Calculated properties

* Nb4VNi4P4 [I4/m]: DFT-r2SCAN nearest neighbours (Ni–P) 2.21 Å, nearest neighbours (Nb–P) 2.54 Å, nearest neighbours (V–P) 2.57 Å
* BaYNiO4 [I4mm]: r²SCAN+U nearest neighbours (Ni–O) 1.91 Å, nearest neighbours (Y–O) 2.23 Å, nearest neighbours (Ba–O) 2.49 Å
* Cs2 Li1 Np3 S8 [P1, no. 1]: r²SCAN+rVV10 nearest neighbours (Np–S) 2.57 Å, nearest neighbours (Li–S) 2.67 Å, nearest neighbours (Cs–S) 3.45 Å
* Br2 F8 Ra1 [I4̄, no. 82]: DFT-r2SCAN nearest neighbours (Br–F) 1.88 Å, nearest neighbours (Ra–F) 2.74 Å
* Ag1 I6 Lu1 Rb2 [Fm3̄m, no. 225]: r²SCAN+rVV10 nearest neighbours (Lu–I) 2.94 Å, nearest neighbours (Ag–I) 2.97 Å, nearest neighbours (Rb–I) 4.18 Å
* Mo1 Ta2 W4 [R3̄m, no. 166]: DFT-r2SCAN nearest neighbours (W–W) 2.68 Å, nearest neighbours (Ta–Mo) 2.76 Å
* Hf1 Nb2 Pd9 [I4/mmm, no. 139]: DFT-r2SCAN nearest neighbours (Hf–Pd) 2.77 Å, nearest neighbours (Nb–Pd) 2.77 Å, nearest neighbours (Pd–Pd) 2.77 Å
* Y4Ti3O12 [P-1]: DFT-r2SCAN nearest neighbours (Ti–O) 1.78 Å, nearest neighbours (Y–O) 2.11 Å
* Cu7 Mg3 Si4 [C2/m, no. 12]: DFT-r2SCAN nearest neighbours (Cu–Si) 2.30 Å, nearest neighbours (Mg–Si) 2.70 Å
* CaGa2MoO6 [C2/c]: r²SCAN+U nearest neighbours (Ga–O) 1.82 Å, nearest neighbours (Mo–O) 1.97 Å, nearest neighbours (Ca–O) 2.27 Å
* LiPuAs2 [Pm]: DFT-r2SCAN nearest neighbours (As–As) 2.59 Å, nearest neighbours (Li–As) 2.60 Å, nearest neighbours (Pu–As) 3.00 Å
* CePt2Zn [P63/mmc]: DFT-r2SCAN nearest neighbours (Pt–Zn) 2.64 Å, nearest neighbours (Ce–Pt) 3.00 Å
* Al1 Ga1 Pt1 Ru1 [F4̄3m, no. 216]: DFT-r2SCAN nearest neighbours (Pt–Ga) 2.61 Å, nearest neighbours (Ru–Al) 2.61 Å, nearest neighbours (Ru–Ga) 2.61 Å
* Fe4 Nb5 Si4 [I4/m, no. 87]: DFT-r2SCAN nearest neighbours (Fe–Si) 2.35 Å, nearest neighbours (Nb–Si) 2.59 Å
* Ag1 Au1 Pd2 [P4/mmm, no. 123]: DFT-r2SCAN nearest neighbours (Pd–Ag) 2.83 Å, nearest neighbours (Pd–Au) 2.83 Å
* LaPt2AuSi [P4/nmm]: DFT-r2SCAN nearest neighbours (Pt–Si) 2.33 Å, nearest neighbours (Pt–Au) 2.84 Å, nearest neighbours (La–Pt) 3.08 Å
* F8 Ga1 Rb1 Sn2 [P1̄, no. 2]: r²SCAN+rVV10 nearest neighbours (Ga–F) 1.88 Å, nearest neighbours (Sn–F) 2.18 Å, nearest neighbours (Rb–F) 2.84 Å
* As2 Cs2 Ga2 O7 [Imm2, no. 44]: DFT-r2SCAN nearest neighbours (As–O) 1.77 Å, nearest neighbours (Ga–O) 1.80 Å, nearest neighbours (Cs–O) 2.95 Å
* Al1 Ga1 Sr4 [P4/mmm, no. 123]: DFT-r2SCAN nearest neighbours (Sr–Ga) 3.36 Å, nearest neighbours (Sr–Al) 3.41 Å
* Y2Au3Ga5 [P-4m2]: DFT-r2SCAN nearest neighbours (Au–Ga) 2.46 Å, nearest neighbours (Ga–Ga) 2.59 Å, nearest neighbours (Y–Ga) 3.17 Å
* Li6SeO6 [R-3]: DFT-r2SCAN nearest neighbours (Se–O) 1.82 Å, nearest neighbours (Li–O) 1.93 Å
* As1 La2 S1 [P4/mmm, no. 123]: r²SCAN+rVV10 nearest neighbours (La–As) 3.01 Å, nearest neighbours (La–S) 3.01 Å
* BaAg3Au [I4mm]: DFT-r2SCAN nearest neighbours (Ag–Au) 2.72 Å, nearest neighbours (Ag–Ag) 2.76 Å, nearest neighbours (Ba–Au) 3.45 Å
* Cl8 Ga2 Pa1 [C2/m, no. 12]: r²SCAN+rVV10 nearest neighbours (Ga–Cl) 2.15 Å, nearest neighbours (Pa–Cl) 2.56 Å